First-principles data

Within r2SCAN+rVV10, a shorted capacitor of polar (Pca21) Hf0.5Zr0.5O2 (001) on Ti-ended TiN(111) and under Ta-ended TaN(111) (8 cation planes thick, ordered alloy, rock-salt TiN and rock-salt TaN strained to fit the film, abrupt single-domain model, polarization counted from cubic fluorite, polarized away from the top interface, at the interface that the polarization points away from) (remark: not checked against measurements; an electrode reconstructed; the film became distorted at an interface) is found to have an areal number density of film O to electrode Ta contacts of 22.7 per nm², a length of the shortest contact between oxygen in the film and tantalum in the electrode of 2.11 Å, a ⟨d⟩ of O(film)–Ta(electrode) contacts of 2.18 Å, an areal number density of film Hf to electrode Ta contacts of 13.9 per nm², a length of the shortest contact between hafnium in the film and tantalum in the electrode of 2.90 Å and a ⟨d⟩ of Hf(film)–Ta(electrode) contacts of 3.50 Å.